Computed values

Within r2SCAN, CoNiZnO4 (Imma) is found to have a density of states within about 0.4 eV of the Fermi energy of 0.286 states/eV per atom, a spin polarization ratio near the Fermi energy of 81.94 % and a highest spin magnetic moment among all atomic sites of 1.004 μB.
Mn6C2O (P-42_1m) was studied in HSE06, where its density of states within about 0.4 eV of the Fermi energy equals 0.305 states/eV per atom, its spin polarization ratio near the Fermi energy equals -25.89 % and its highest spin magnetic moment among all atomic sites equals 3.753 μB.
Within PBEsol, Cu2BiBSe4 (Ama2) is found to have a density of states within about 0.4 eV of the Fermi energy of 0.207 states/eV per atom.
Within HSE06, Ni9GeSb2 (P4/mmm) (-3% uniaxial strain along [001], other dimensions held) is found to have a density of states within about 0.4 eV of the Fermi energy of 0.406 states/eV per atom, a strain-induced change in total energy of 9.934 meV per atom and a tension-positive uniaxial stress of -9.010 GPa.
Within vdW-DF, ReSnTeS2Se (Cm) (-1.5% biaxial strain in the (010) plane) is found to have a density of states within about 0.4 eV of the Fermi energy of 0.404 states/eV per atom.
OsP6O12 (R-3) was studied in optPBE-vdW, where its density of states within about 0.4 eV of the Fermi energy equals 0.292 states/eV per atom, its spin polarization ratio near the Fermi energy equals 38.39 % and its highest spin magnetic moment among all atomic sites equals 1.375 μB.
Within PBEsol, CoCuAl4O8 (F-43m) is found to have a density of states within about 0.4 eV of the Fermi energy of 0.457 states/eV per atom, a spin polarization ratio near the Fermi energy of -78.52 % and a highest spin magnetic moment among all atomic sites of 2.582 μB.
Mg2Pt9Pd (P4/mmm) was studied in rev-vdW-DF2, where its density of states within about 0.4 eV of the Fermi energy equals 0.893 states/eV per atom.
Within HSE06, Hf3Zr6Ti3Fe2Se4 (P31m) (at 3 GPa) is found to have a density of states within about 0.4 eV of the Fermi energy of 0.469 states/eV per atom.
Within PBEsol, Sr2NiO4 (I4/mmm) (spins alternating (001) planes) is found to have a density of states within about 0.4 eV of the Fermi energy of 1.002 states/eV per atom, a highest spin magnetic moment among all atomic sites of 0.185 μB and a total energy minus that of the run with ferromagnetic starting moments of -6.27 meV per Ni atom.
Ru2VO6 (P4_2/mnm) (on the lattice of Ta2VO6) was studied in r2SCAN, where its density of states within about 0.4 eV of the Fermi energy equals 0.786 states/eV per atom, its isotropic shear modulus μ (Hill approximation) equals 85.37 GPa, its Hill-averaged Young's modulus equals 206.8 GPa, its elastic tensor component C11 equals 192.4 GPa, its elastic tensor component C12 equals 69.48 GPa and its elastic tensor component C13 equals 86.82 GPa.
VNi2Si3 (P-4m2) was studied in LDA, where its density of states within about 0.4 eV of the Fermi energy equals 0.672 states/eV per atom.
Hf3Ti2Se9Te (P3m1) (-4.5% uniaxial strain along [11-20], other dimensions held) was studied in HSE06+D3(BJ) (remark: doubtful: the average over energy may be far from the value at the Fermi level itself, and can even change the other way), where its density of states within about 0.4 eV of the Fermi energy equals 0.137 states/eV per atom.
Within LDA, LaCuN3 (R-3m) is found to have a density of states within about 0.4 eV of the Fermi energy of 0.704 states/eV per atom.
Within r2SCAN, Hf5ZrMnZn5 (Imm2) is found to have a density of states within about 0.4 eV of the Fermi energy of 0.444 states/eV per atom.
Cu5Al6 (Immm) was studied in BEEF-vdW, where its density of states within about 0.4 eV of the Fermi energy equals 0.293 states/eV per atom.
Within PBEsol, HfZr2Pt4Ge4 (Immm) (on the lattice of HfZr2Ni4Ge4) is found to have a density of states within about 0.4 eV of the Fermi energy of 0.280 states/eV per atom, an isotropic shear modulus μ (Hill approximation) of 110.5 GPa, a Hill-averaged Young's modulus of 299.4 GPa, a Voigt-Reuss-Hill Poisson ratio ν_VRH of 0.355, an aggregate compressional wave velocity VP of 5.771 km s⁻¹ and a polycrystalline shear wave velocity of 2.735 km s⁻¹.
Within r2SCAN, Ti6NbAl5 (Cmmm) (+2.4% biaxial strain in the (010) plane, other dimensions held) (remark: doubtful: the average over energy may be far from the value at the Fermi level itself, and can even change the other way) is found to have a density of states within about 0.4 eV of the Fermi energy of 0.824 states/eV per atom.
CoAg6Al (P4/mmm) (+2.25% biaxial strain in the (001) plane, other dimensions held) was studied in TM, where its density of states within about 0.4 eV of the Fermi energy equals 0.393 states/eV per atom and its highest spin magnetic moment among all atomic sites equals 1.881 μB.
Zr2VAl3 (R-3m) (spins alternating (0001) planes) was studied in r2SCAN, where its density of states within about 0.4 eV of the Fermi energy equals 0.482 states/eV per atom and its highest spin magnetic moment among all atomic sites equals 2.100 μB.
ZrAuSb (Pnma) was studied in PBEsol, where its density of states within about 0.4 eV of the Fermi energy equals 0.436 states/eV per atom.
Within MVS, TaW3Se8 (P-6m2) is found to have a density of states within about 0.4 eV of the Fermi energy of 0.182 states/eV per atom.
Within TM, simple cubic BaBiO3 (at 6 GPa) (remark: doubtful: the cells may differ in a second way, such as a distortion that only some of them made, so their differences needn't come from the stated change) is found to have a density of states within about 0.4 eV of the Fermi energy of 0.139 states/eV per atom.
Within LDA, MgZrCoRh (P-42m) is found to have a density of states within about 0.4 eV of the Fermi energy of 0.434 states/eV per atom.
Within TM, C14H8AuBi6O2 (P-1) (at 3 GPa) is found to have a density of states within about 0.4 eV of the Fermi energy of 0.128 states/eV per atom.
Within LDA, Ag2CoGeSe4 (Pmn21) (spins parallel) (remark: doubtful: this method may have relaxed the cell to another structure than the given one) is found to have a density of states within about 0.4 eV of the Fermi energy of 0.605 states/eV per atom, a spin polarization ratio near the Fermi energy of -28.57 % and a highest spin magnetic moment among all atomic sites of 1.523 μB.
Ga5B3N7As (P3m1) was studied in LDA, where its density of states within about 0.4 eV of the Fermi energy equals 0.094 states/eV per atom.
Y6PbGe3Si4 (P1) (-1.5% biaxial strain in the (001) plane) was studied in r2SCAN, where its density of states within about 0.4 eV of the Fermi energy equals 0.393 states/eV per atom, its strain-induced change in total energy equals 5.699 meV per atom and its mean biaxial stress (tension positive) equals -2.746 GPa.
Within PBEsol, Nb2Ni (Cmmm) (Cmmm order) is found to have a density of states within about 0.4 eV of the Fermi energy of 1.088 states/eV per atom, a highest phonon frequency at q = 0 for the cell used in the calculation of 263.5 cm⁻¹ and an energy difference ΔE with respect to the Fmmm ordered configuration of 90.24 meV per atom.
Within PBEsol, UCoAl4 (P-62m) (+2% uniaxial strain along [0001]) is found to have a density of states within about 0.4 eV of the Fermi energy of 1.169 states/eV per atom, a spin polarization ratio near the Fermi energy of 45.90 %, a highest spin magnetic moment among all atomic sites of 1.423 μB, a strain-induced change in total energy of 3.361 meV per atom and a tension-positive uniaxial stress of 3.337 GPa.
Within HSE06, Ni2AgS4 (P2/m) (-2.4% biaxial strain in the (001) plane, other dimensions held) is found to have a density of states within about 0.4 eV of the Fermi energy of 0.110 states/eV per atom.
Within LDA, MnCuCo4Sn2 (P4/mmm) is found to have a density of states within about 0.4 eV of the Fermi energy of 1.059 states/eV per atom, a spin polarization ratio near the Fermi energy of -9.26 % and a highest spin magnetic moment among all atomic sites of 2.824 μB.